LuGa3 (Pm-3m), averaged over orientations, single crystal with fully diffuse surfaces
functional: r2SCAN + a Boltzmann size-effect model
remark: not checked against measurements; its bulk resistivity comes from a calculation that missed its lab check
ρ_film (5 nm, 295 K): 21.5 μΩ-cm
ρ_film (10 nm, 295 K): 17.0 μΩ-cm
ρ_film (20 nm, 295 K): 14.7 μΩ-cm
ρ_film (50 nm, 295 K): 13.4 μΩ-cm

Pt2Al3 (P-3m1), averaged over orientations, single crystal with fully diffuse surfaces
functional: r2SCAN + spin-orbit coupling + a Boltzmann size-effect model
remark: not checked against measurements; its bulk resistivity comes from a calculation that missed its lab check
ρ_film (5 nm, 295 K): 25.2 μΩ-cm
ρ_film (10 nm, 295 K): 17.1 μΩ-cm
ρ_film (20 nm, 295 K): 12.5 μΩ-cm
ρ_film (50 nm, 295 K): 9.42 μΩ-cm

CaF2-type platinum dialuminide, no grain boundaries, completely diffuse surface scattering, orientation average
functional: r2SCAN + spin-orbit coupling + a Boltzmann size-effect model
remark: not checked against measurements; its bulk resistivity comes from a calculation that missed its lab check
ρ_film (5 nm, 295 K): 15.8 μΩ-cm
ρ_film (10 nm, 295 K): 11.8 μΩ-cm
ρ_film (20 nm, 295 K): 9.67 μΩ-cm
ρ_film (50 nm, 295 K): 8.38 μΩ-cm

ε-Cu3Sn (Pmmn), (101) top surface, current in that plane and perpendicular to [010], single crystal with fully diffuse surfaces, with the a axis shorter than b
functional: r2SCAN + a Boltzmann size-effect model
remark: not checked against measurements; its bulk resistivity comes from a calculation that missed its lab check
ρ_film (5 nm, 295 K): 17.9 μΩ-cm
ρ_film (10 nm, 295 K): 12.2 μΩ-cm
ρ_film (20 nm, 295 K): 9.11 μΩ-cm

Nb2AlC MAX phase (P63/mmc), no grain boundaries, completely diffuse surface scattering, orientation average
functional: r2SCAN + a Boltzmann size-effect model
remark: not checked against measurements; its bulk resistivity comes from a calculation that missed its lab check
ρ_film (5 nm, 295 K): 50.3 μΩ-cm
ρ_film (10 nm, 295 K): 39.0 μΩ-cm
ρ_film (20 nm, 295 K): 33.1 μΩ-cm
ρ_film (50 nm, 295 K): 29.6 μΩ-cm

ZrNi2Al5 intermetallic (I4/mmm), no grain boundaries, completely diffuse surface scattering, orientation average
functional: PBEsol + a Boltzmann size-effect model
remark: not checked against measurements; its bulk resistivity comes from a calculation that missed its lab check
ρ_film (5 nm, 295 K): 36.9 μΩ-cm
ρ_film (10 nm, 295 K): 27.0 μΩ-cm
ρ_film (20 nm, 295 K): 21.5 μΩ-cm
ρ_film (50 nm, 295 K): 18.1 μΩ-cm

B2 nickel monoaluminide, (110) surface orientation, in-plane transport direction orthogonal to [001], no grain boundaries, purely diffuse surface scattering
functional: r2SCAN + a Boltzmann size-effect model
remark: not checked against measurements; its bulk resistivity comes from a calculation that missed its lab check
ρ_film (5 nm, 295 K): 12.6 μΩ-cm
ρ_film (10 nm, 295 K): 9.04 μΩ-cm
ρ_film (20 nm, 295 K): 7.14 μΩ-cm

niobium monosulfide (P-6m2), (10-10) single crystal, transport along [-12-10], fully diffuse surface scattering (p = 0)
functional: r2SCAN + a Boltzmann size-effect model
remark: not checked against measurements; its bulk resistivity comes from a calculation that missed its lab check
ρ_film (5 nm, 295 K): 31.8 μΩ-cm
ρ_film (10 nm, 295 K): 27.3 μΩ-cm
ρ_film (20 nm, 295 K): 25.1 μΩ-cm

NbRh intermetallic (Pmma), (111) single crystal, transport along [01-1], fully diffuse surface scattering (p = 0)
functional: PBEsol + a Boltzmann size-effect model
remark: not checked against measurements; its bulk resistivity comes from a calculation that missed its lab check; the lattice has imaginary phonons at 295 K in one or more functionals
ρ_film (5 nm, 295 K): 35.4 μΩ-cm
ρ_film (10 nm, 295 K): 31.0 μΩ-cm
ρ_film (20 nm, 295 K): 28.9 μΩ-cm

V2GaC MAX phase, (0001) single crystal, transport along [11-20], fully diffuse surface scattering (p = 0)
functional: r2SCAN + a Boltzmann size-effect model
remark: not checked against measurements; its bulk resistivity comes from a calculation that missed its lab check
ρ_film (5 nm, 295 K): 22.8 μΩ-cm
ρ_film (10 nm, 295 K): 20.1 μΩ-cm
ρ_film (20 nm, 295 K): 18.7 μΩ-cm

Al2Y (Fd-3m), averaged over orientations, single crystal with fully diffuse surfaces
functional: r2SCAN + spin-orbit coupling + a Boltzmann size-effect model
remark: not checked against measurements; its bulk resistivity comes from a calculation that missed its lab check
ρ_film (5 nm, 295 K): 46.6 μΩ-cm
ρ_film (10 nm, 295 K): 37.4 μΩ-cm
ρ_film (20 nm, 295 K): 32.6 μΩ-cm
ρ_film (50 nm, 295 K): 29.8 μΩ-cm

L21 LuCu2In, no grain boundaries, completely diffuse surface scattering, orientation average
functional: r2SCAN + spin-orbit coupling + a Boltzmann size-effect model
remark: not checked against measurements; its bulk resistivity comes from a calculation that missed its lab check
ρ_film (5 nm, 295 K): 28.1 μΩ-cm
ρ_film (10 nm, 295 K): 21.3 μΩ-cm
ρ_film (20 nm, 295 K): 17.6 μΩ-cm
ρ_film (50 nm, 295 K): 15.5 μΩ-cm